Computed values

Cd6SSe2Te3 (C222) by PBE0-1/3 → theoretical largest energy gap near the Fermi level 2.474 eV, theoretical E_LUMO − E_HOMO 2.474 eV